According to RPBE//rev-vdW-DF2, the surface dissociation step SiHF2* + * → SiF2* + H* on Si/Ti-terminated Ti5Si3(0001) (remark: the program warned about an electronic state) has an Ea from the adsorbed reactant of 0.62 eV.
At the r2SCAN+rVV10//rev-vdW-DF2 level, the reaction SiCl4* → SiCl3* + Cl* on Ni/Si-terminated NiSi(111) precovered with 1.9 dmap per nm² (1.54 nm² cell, dmap: 1-dimethylamino-2-propoxide) (remark: the same calculation in rev-vdW-DF2 missed its lab check on clean surfaces' barriers; the layer has a lower arrangement that the search missed; DFT didn't follow the whole path) shows an Ea from the adsorbed reactant of 0.28 eV and a transition-state energy referenced to the vapor-phase reactant of -0.18 eV.
According to rev-vdW-DF2, CH3C(O)CC(CH3)O* → CH3CCC(CH3)O* + O* on Al/Rh-terminated RhAl(110) with 5.9 O/nm² preadsorbed (A = 1.01 nm²) (remark: this method missed its lab check on clean surfaces' barriers; the surface itself rearranges) has an Ea from the adsorbed reactant of 0.61 eV, a reverse barrier referenced to the products adsorbed separately of 1.14 eV and a transition-state destabilization relative to the clean surface, both energies referenced to the gas (positive = less stable) of -0.02 eV.
At the r2SCAN+rVV10//rev-vdW-DF2 level, the reaction ZrCpCl3* → ZrCl3* + (Cp)* on Al-terminated D023-ZrAl3(110) (remark: the same calculation in rev-vdW-DF2 missed its lab check; DFT didn't follow the whole path) shows an Ea from the adsorbed reactant of 1.47 eV and a transition-state energy referenced to the vapor-phase reactant of -0.26 eV.
According to r2SCAN+rVV10//rev-vdW-DF2, the decomposition of surface-bound CH3CH(CH3)OH to surface-bound CH3CH(CH3)O and H on Mo(110) with 5.3 coadsorbed I atoms per nm² (A = 1.12 nm²) (remark: the same calculation in rev-vdW-DF2 missed its lab check on clean surfaces' barriers) has an Ea from the adsorbed reactant of 0.50 eV and a transition-state destabilization relative to the clean surface, both energies referenced to the gas (positive = less stable) of 0.51 eV.
According to r2SCAN+rVV10//rev-vdW-DF2, the reaction Cu(vtms)* → Cu* + vtms* on Al/Cu-terminated θ-CuAl2(101) (vtms: vinyltrimethylsilane, SiC5H12) (remark: the same calculation in rev-vdW-DF2 missed its lab check; the saddle has no imaginary mode on a rigid slab) has an Ea from the adsorbed reactant of 0.54 eV.
At the r2SCAN+rVV10//rev-vdW-DF2 level, the reaction Al(C2H5)2(EtCp)* → Al(C2H5)(EtCp)* + C2H5* on Al/Co-terminated CoAl(110) (remark: the same calculation in rev-vdW-DF2 missed its lab check; an adsorbate's ring lies on the surface, and has nearly left its metal; the slab's lower magnetic state isn't used) shows an Ea from the adsorbed reactant of 0.03 eV.
According to r2SCAN+rVV10//rev-vdW-DF2, the reaction RuH2(PF3)4* → RuH(PF3)4* + H* on Al-terminated RuAl(100) precovered with 13.6 H per nm² (1.61 nm² cell) (remark: the same calculation in rev-vdW-DF2 missed its lab check on clean surfaces' barriers; an adsorbed state may be short-lived; it may split as it lands; only an estimate, as no saddle converged) has an Ea from the adsorbed reactant of 0.32 eV.
At the RPBE//rev-vdW-DF2 level, AlH(CH3)2* → Al(CH3)2* + H* on Al/Ni-terminated NiAl(110) with 5.3 preadsorbed CH3 per nm² (A = 0.94 nm²) shows an Ea from the adsorbed reactant of 0.25 eV, a reverse barrier referenced to the products adsorbed separately of 0.33 eV, a transition-state energy referenced to the vapor-phase reactant of -0.66 eV and a transition-state destabilization relative to the clean surface, both energies referenced to the gas (positive = less stable) of 0.35 eV.
At the r2SCAN+rVV10//rev-vdW-DF2 level, the reaction Hf(NH3)I3* → Hf(NH3)I2* + I* on Hf/N-terminated HfN(100) (remark: the same calculation in rev-vdW-DF2 missed its lab check) shows an Ea from the adsorbed reactant of 0.19 eV.
According to rev-vdW-DF2, the reaction Ti(N(CH3)2)2Cl2* → Ti(N(CH3)2)Cl2* + N(CH3)2* on Si-terminated C54-TiSi2(111) precovered with 17.6 Ti per nm² (A = 1.36 nm²) (remark: this method missed its lab check on clean surfaces' barriers; the program warned about an electronic state; an adsorbed state may be short-lived; it may split as it lands) has an Ea from the adsorbed reactant of 0.23 eV.
According to optB88-vdW//rev-vdW-DF2, the reaction Ni(CH2CHCH2)(Cp)* → Ni(CH2CCH2)(Cp)* + H* on Ni-terminated δ-Ni2Si(100) (axes b < a < c) precovered with 1.9 CH2CHCH2 per nm² (A = 1.05 nm²) (remark: the same calculation in rev-vdW-DF2 missed its lab check on clean surfaces' barriers; the layer rearranges into a higher form than its reference, and a lower one may exist; an adsorbate's ring lies on the surface, and has nearly left its metal; close to its periodic image, so may depend on the cell's size; DFT didn't follow the whole path) has an Ea from the adsorbed reactant of 1.27 eV.